Simulation summary

Within r²SCAN, Hf2Co12Si7 in P-6, no. 174 is found to have a hafnium 5d density of states at the Fermi energy per eV per hafnium atom of 0.62, a cobalt 3d density of states at the Fermi energy per eV per cobalt atom of 0.67 and a silicon 3p density of states at the Fermi energy per eV per silicon atom of 0.18.
Ba2Pd6AuSi in C2/m was studied in r²SCAN, where its barium 5d density of states at the Fermi energy per eV per barium atom equals 0.21, its palladium 4d density of states at the Fermi energy per eV per palladium atom equals 0.17, its gold 5d density of states at the Fermi energy per eV per gold atom equals 0.063 and its silicon 3p density of states at the Fermi energy per eV per silicon atom equals 0.58.
Within r²SCAN, TiCo2Cu in Fm-3m, no. 225 is found to have a titanium 3d density of states at the Fermi energy per eV per titanium atom of 0.58, a cobalt 3d density of states at the Fermi energy per eV per cobalt atom of 0.50 and a copper 3d density of states at the Fermi energy per eV per copper atom of 0.19.
Rh2FeGa in Fm-3m, no. 225 was studied in r²SCAN, where its rhodium 4d density of states at the Fermi energy per eV per rhodium atom equals 1.04, its iron 3d density of states at the Fermi energy per eV per iron atom equals 1.51, its gallium 4s density of states at the Fermi energy per eV per gallium atom equals 0.015 and its gallium 4p density of states at the Fermi energy per eV per gallium atom equals 0.19.
Within r²SCAN, SmZnGa in P63/mmc, no. 194 is found to have a samarium 5d density of states at the Fermi energy per eV per samarium atom of 0.84, a zinc 3d density of states at the Fermi energy per eV per zinc atom of 0.015, a gallium 4s density of states at the Fermi energy per eV per gallium atom of 0.004 and a gallium 4p density of states at the Fermi energy per eV per gallium atom of 0.23.
Within r2SCAN+rVV10, Sn2Se2S in Immm, no. 71 is found to have a tin 5s density of states at the Fermi energy per eV per tin atom of 0.25, a tin 5p density of states at the Fermi energy per eV per tin atom of 0.094, a selenium 4p density of states at the Fermi energy per eV per selenium atom of 0.33 and a sulfur 3p density of states at the Fermi energy per eV per sulfur atom of 0.26.
Hf3Ga in Cmcm, no. 63 was studied in r²SCAN, where its hafnium 5d density of states at the Fermi energy per eV per hafnium atom equals 1.00, its gallium 4s density of states at the Fermi energy per eV per gallium atom equals 0.031 and its gallium 4p density of states at the Fermi energy per eV per gallium atom equals 0.44.
Within r²SCAN, W3Rh5 in Cmmm is found to have a tungsten 5d density of states at the Fermi energy per eV per tungsten atom of 0.82 and a rhodium 4d density of states at the Fermi energy per eV per rhodium atom of 0.68.
TiNbMo in I4mm, no. 107 was studied in r²SCAN, where its titanium 3d density of states at the Fermi energy per eV per titanium atom equals 1.26, its niobium 4d density of states at the Fermi energy per eV per niobium atom equals 1.12 and its molybdenum 4d density of states at the Fermi energy per eV per molybdenum atom equals 1.10.
La2Ni4RhSb3 in P-4m2, no. 115 was studied in r²SCAN, where its lanthanum 5d density of states at the Fermi energy per eV per lanthanum atom equals 0.65, its lanthanum 4f density of states at the Fermi energy per eV per lanthanum atom equals 0.11, its nickel 3d density of states at the Fermi energy per eV per nickel atom equals 0.98, its rhodium 4d density of states at the Fermi energy per eV per rhodium atom equals 2.00, its antimony 5s density of states at the Fermi energy per eV per antimony atom equals 0.028 and its antimony 5p density of states at the Fermi energy per eV per antimony atom equals 0.44.
Zr4As3P in R-3m, no. 166 was studied in r²SCAN, where its zirconium 4d density of states at the Fermi energy per eV per zirconium atom equals 0.75, its arsenic 4s density of states at the Fermi energy per eV per arsenic atom equals 0.007, its arsenic 4p density of states at the Fermi energy per eV per arsenic atom equals 0.11 and its phosphorus 3p density of states at the Fermi energy per eV per phosphorus atom equals 0.068.
Within r²SCAN, Ca3Ag2Ga2 in Pbcm, no. 57 is found to have a calcium 3d density of states at the Fermi energy per eV per calcium atom of 0.39, a silver 4d density of states at the Fermi energy per eV per silver atom of 0.074, a gallium 4s density of states at the Fermi energy per eV per gallium atom of 0.025 and a gallium 4p density of states at the Fermi energy per eV per gallium atom of 0.78.